First-principles data

When Mg3CdF8 [Cmmm] (ε_biax = +3% in the (100) plane, all other strains zero) is calculated with DFT (LDA), the CBM effective mass is 0.54 mₑ.
When Ca3GeO5 [P-43m] is calculated with DFT-PBEsol, the V/N is 14.2 Å^3/atom.